Simulation summary

Q: What does rev-vdW-DF2 give for the reaction star-C4* → CCC* + C* on Al/Sc-terminated Al3Sc(111) (star-C4: three bare carbon atoms around a fourth)?
A: The carbon–carbon distance in the transition structure (bond being broken) is 2.45 Å, the magnitude of the imaginary frequency at the transition state in the rigid-slab approximation is 274 cm-1, the transition-state net Bader charge of the adsorbate is -4.82 e and the E_ZPE(TS) − E_ZPE(IS) is -0.06 eV.

Task: estimate the B3LYP-D4/C-PCM result for the fourth transition state in the aqueous cleavage of the Si-N bond of SiF3-N(SiH3)2 (a cluster model of silicon nitride) by HCl (3 further explicit waters, etchant at 1 mol/L, its parts already together, associative path; at this point: Si-Cl forms and H transfer).
Answer: Si(central)–N(leaving) bond length 1.952 Å, imaginary frequency magnitude 52 cm-1, silicon–chlorine separation along the forming bond 3.137 Å and angle between the incoming and leaving groups at the reaction center 79 °

Q: What does rev-vdW-DF2 give for CH3NC(CH3)NCH(a) → CH3CNCH3(a) + HCN(a) on the ruthenium (10-11) surface (remark: this method missed its lab check)?
A: The barrier height from the adsorbed reactant to the transition state is 0.59 eV.

Q: What does HSE06+rVV10 on r²SCAN+rVV10 geometries give for one Au atom on a free-standing 1H-MoSe2 sheet with an O impurity on one Se site of the upper surface (remark: not checked against measurements)?
A: The energy barrier for penetration through the sheet from above, measured from the landing site is 3.07 eV and the E_b(bottom→top) through the sheet, referenced to the landing site is 3.08 eV.

Task: estimate the r²SCAN-D4//ωB97X-D3(BJ) result for the gas-phase dissociative ionization e⁻ + RhCl(CO)3 → RhCl(CO)2⁺ + CO + 2 e⁻ (remark: not checked against measurements).
Answer: E_th (thermochemical, 0 K) 10.85 eV

Task: estimate the CCSD(T)//ωB97X-D3(BJ) result for dissociative electron attachment to gas-phase TiOBr yielding O⁻ and TiBr (remark: not checked against measurements; some of this molecule's thresholds have a large triples correction).
Answer: E_th (thermochemical, 0 K) 5.87 eV

Q: What does r²SCAN give for a Li-for-Ga substitution in wurtzite gallium nitride (lowest-energy structure taken separately for each charge) (remark: not checked against measurements)?
A: The defect relaxation volume for q = 0 is 1.7 Å3, the strain derivative of the formation energy in charge state 0 under tensile biaxial strain in the (001) plane is -54 meV/%, the dE_f/dε for uniaxial stress ∥ [100] (ε > 0 in tension, q = 0, min. over orientations) is -50 meV/% and the strain derivative of the defect formation energy for uniaxial stress along [100] (tensile strain positive), charge state 0, maximum over defect orientations is -2 meV/%.

Task: estimate the HSE result for P21/c HfO2 co-doped with 12.5% Al and 6.25% Ti on the cation sublattice, charge-compensated by vacancies on 3.12% of O sites (zero stress, one Hf26Al4Ti2O62 special quasirandom structure (SQS)).
Answer: mean static relative permittivity at constant strain 17.6, smallest principal value of ε_r^S (static) 15.3, intermediate principal static κ at fixed strain 18.0 and maximum principal value of the clamped static dielectric tensor (constant strain) 19.4

Task: estimate the harmonic transition-state theory on r²SCAN+rVV10//rev-vdW-DF2 result for the MoSi2(10-11) surface reaction SiF3N(CH3)2* → SiF2N(CH3)2* + F* (hexagonal crystal structure, Si-terminated slab) (remark: the same calculation in rev-vdW-DF2 missed its lab check on barriers).
Answer: base-10 logarithm of the forward reaction rate constant in s⁻¹ at 200 °C 0.2, base-10 logarithm of the forward reaction rate constant in s⁻¹ at 300 °C 2.0, base-10 logarithm of the forward reaction rate constant in s⁻¹ at 400 °C 3.3, base-10 logarithm of the per-site reverse rate constant in s⁻¹ at 300 °C and unit coverages -2.6 and log10 of the reactive sticking probability at 300 °C -10.6

Q: What does r²SCAN give for N at the coincidence interface of Mo(110) with N-terminated WC-type TaN(0001) (ground-state solute site, one solute per 1.05 nm² of interface, lattice-matched at 15:14 surface cells with a 0.4° twist, TaN strained by 1.4% and -0.7%) (remark: an idealized interface, with no sites tried inside the TaN)?
A: The shortest N-Mo distance from the solute is 2.06 Å, the N solute charge from Bader analysis is -1.54 e and the Voronoi atomic volume of segregated N is 9.4 Å3.

Task: estimate the PBE0-D3(BJ) result for the gas-phase reaction Mo(N(CH3)2)4 → MoH(N(CH3)2)3 + CH3NCH2.
Answer: imaginary-mode wavenumber at the first-order saddle point, sign dropped 635 cm-1, stretched C-H bond length in the TS geometry (bond breaking) 1.666 Å, stretched Mo-N bond length in the TS geometry (bond breaking) 1.951 Å and transition-state Mo–H distance for the bond being formed 1.722 Å

Q: What does r²SCAN+rVV10 give for the etch step (*N)2SiF2 + H2O(g) → (*N)SiF2(OH) + *NH (H2O breaking the Si-N back bond; once the site has reacted with 1 HF) on amorphous Si3N4 with 4.3 F and 4.3 NH per nm² (reactant-state bonds at one Si centre: r(Si–F) = 1.58/1.58 Å, r(Si–N) = 1.73/1.74 Å, cell area = 1.16 nm²) (remark: not checked against measurements; one patch of a glass that a learned potential made; one site of one small amorphous model; the surface is metastable, as it has a lower form)?
A: The binding energy of the reactant on the surface before reaction (negative if bound) is -0.53 eV and the ΔE (separated reactants → product, best site) is -1.27 eV.